At the DFT-r2SCAN level, cubic Ti2MoZn (Fm-3m) shows a formation energy from the elements of -0.2 eV atom⁻¹. According to r2SCAN+rVV10, monoclinic Ba3S4Br2 (C2/c) has an n-type DOS effective mass of 3.0 m_e, an effective DOS N_c (T = 300 K) of 1.3e+20 cm^-3, an energy distance from the lowest conduction band to the next of 0.12 eV, an effective mass (holes) of 2.3 m_e, an effective hole mass for density of states calculations of 2.6 m_e and a VB effective density of states at room temperature of 1e+20 cm^-3.